When the reaction InCl3(g) → InCl2* + Cl* (dissociative adsorption; the two halves go to neighbouring atoms of two dimers in one row) at whichever two nearby dimer atoms give the lowest path (bare Si and bare Si) on clean Si(001)-(2×1) surface (2.36 nm² simulation cell) is calculated with r²SCAN+rVV10 (remark: a state with two lone dangling bonds may have a lower, spin-polarized form; other bonds change too; the path was followed in a higher electronic state), the zero-point correction to the reaction energy (from the separated reactants to the product) is 0.05 eV.